Simulation summary

compound & space group & system & method & remark & result & expt. \\
\hline
D022 NbAl3 & - & +0.75% shear, axes [100] and [001] & WC & - & electronic DOS in a window of about ±0.2 eV centered on the Fermi energy 0.164 states/eV per atom; mean Fermi speed 2.897 10⁵ m/s & - \\
HfTaSe4 & C2/m & - & r²SCAN+rVV10 & - & electronic DOS in a window of about ±0.2 eV centered on the Fermi energy 0.347 states/eV per atom & - \\
A15 V3Ge & Pm-3n & +2.25% shear, axes [001] and [110] & r2SCAN meta-GGA & - & electronic DOS in a window of about ±0.2 eV centered on the Fermi energy 1.394 states/eV per atom; energy difference ΔE with respect to the unstrained lattice 0.855 meV per atom; shear stress 1.092 GPa & - \\
PrNi5 & P6/mmm & - & PBEsol+SOC & doubtful: the cells may differ in a second way, such as a distortion that only some of them made, so their differences needn't come from the stated change & electronic DOS in a window of about ±0.2 eV centered on the Fermi energy 2.808 states/eV per atom & - \\
LiPt2 & Fd-3m & - & HSE03 & doubtful & electronic DOS in a window of about ±0.2 eV centered on the Fermi energy 0.300 states/eV per atom & - \\
B2 TiRu & Pm-3m & - & HISS & - & electronic DOS in a window of about ±0.2 eV centered on the Fermi energy 0.141 states/eV per atom; GH 150.7 GPa; VRH Young's modulus 377.9 GPa; C11 527.1 GPa; C12 119.7 GPa; C44 123.0 GPa & - \\
Co3PtCu4 & P2/m & - & DFT (PBEsol) & - & electronic DOS in a window of about ±0.2 eV centered on the Fermi energy 0.974 states/eV per atom; spin polarization near EF -63.12 %; highest spin moment of any atom 1.715 μB & - \\
Ti2MoGe6 & C222 & (001) in-plane biaxial strain of +0.5% & DFT (PBEsol) & - & electronic DOS in a window of about ±0.2 eV centered on the Fermi energy 0.334 states/eV per atom; energy difference ΔE with respect to the unstrained lattice 0.786 meV per atom; average in-plane stress (tensile positive) 1.601 GPa & - \\
NaZnBiSb & I4/mmm & - & DFT (PBEsol) & - & electronic DOS in a window of about ±0.2 eV centered on the Fermi energy 0.444 states/eV per atom & - \\
W2Pt4Ni3 & C2/m & +2.4% uniaxial strain along [100] & HISS & - & electronic DOS in a window of about ±0.2 eV centered on the Fermi energy 0.335 states/eV per atom & - \\
Li8Pb & I4/mmm & lattice parameters set to Li8Ge values & mBEEF & - & electronic DOS in a window of about ±0.2 eV centered on the Fermi energy 0.365 states/eV per atom & - \\
Hf4CrC2Te & P-6m2 & - & r2SCAN meta-GGA & - & electronic DOS in a window of about ±0.2 eV centered on the Fermi energy 0.353 states/eV per atom; spin polarization near EF 5.18 %; highest spin moment of any atom 3.529 μB & - \\
LiSc2Ni & P4/mmm & lattice parameters set to MgSc2Ni values & r2SCAN meta-GGA & - & electronic DOS in a window of about ±0.2 eV centered on the Fermi energy 0.791 states/eV per atom; mean Fermi speed 3.163 10⁵ m/s & - \\
CuAl2-type FeSn2 & - & +1.5% shear, axes [100] and [001] & WC & - & electronic DOS in a window of about ±0.2 eV centered on the Fermi energy 0.553 states/eV per atom; spin polarization near EF -23.04 %; highest spin moment of any atom 1.695 μB & unstrained FeSn2 (C16 (CuAl2 type), I4/mcm): ordered moment 1.64 μB (for Fe, 5 K) \\
Heusler Ni2CuSn & - & (111) in-plane biaxial strain of -1% & HSE06 hybrid DFT & - & electronic DOS in a window of about ±0.2 eV centered on the Fermi energy 0.363 states/eV per atom; mean Fermi speed 9.176 10⁵ m/s; energy difference ΔE with respect to the unstrained lattice 2.615 meV per atom; average in-plane stress (tensile positive) -3.295 GPa & - \\
Ti2Co3Rh3 & R-3m & - & rMS-RPBEl & - & electronic DOS in a window of about ±0.2 eV centered on the Fermi energy 0.903 states/eV per atom & - \\
Cr2TaHfC4 & P2/m & - & DFT-LDA & not the ground state & electronic DOS in a window of about ±0.2 eV centered on the Fermi energy 0.820 states/eV per atom; spin polarization near EF 35.29 %; highest spin moment of any atom 1.389 μB & - \\
Co4Ni4N & I4/mmm & - & rev-vdW-DF2 & - & electronic DOS in a window of about ±0.2 eV centered on the Fermi energy 1.453 states/eV per atom; spin polarization near EF -60.84 %; highest spin moment of any atom 1.183 μB & - \\
MnFeSi2 & Fm-3m & - & PBEsol+SOC & - & electronic DOS in a window of about ±0.2 eV centered on the Fermi energy 0.766 states/eV per atom & - \\
Ti4CN3 & Cmmm & ε_[010] = +1.6%, uniaxial & HSE06 hybrid DFT & - & electronic DOS in a window of about ±0.2 eV centered on the Fermi energy 0.243 states/eV per atom & - \\
WCo7 & Fm-3m & (001) in-plane biaxial strain of +2% & r2SCAN meta-GGA & - & electronic DOS in a window of about ±0.2 eV centered on the Fermi energy 0.886 states/eV per atom; spin polarization near EF -41.87 %; highest spin moment of any atom 2.121 μB; atomic orbital magnetic moment (most magnetic element) 0.061 μB; energy difference ΔE with respect to the unstrained lattice 4.142 meV per atom; average in-plane stress (tensile positive) 2.861 GPa & - \\
Mg2Y3Sn & P-3m1 & (0001) in-plane biaxial strain of +2.4% & rSCAN & - & electronic DOS in a window of about ±0.2 eV centered on the Fermi energy 0.630 states/eV per atom & - \\
Cr2TaMoC4 & Pmm2 & - & N12 & - & electronic DOS in a window of about ±0.2 eV centered on the Fermi energy 0.502 states/eV per atom & - \\
MnAu4Mg3 & I4/mmm & (001) in-plane biaxial strain of +2.25% & MS-PBEl & - & electronic DOS in a window of about ±0.2 eV centered on the Fermi energy 0.332 states/eV per atom; spin polarization near EF -17.12 %; highest spin moment of any atom 4.128 μB & - \\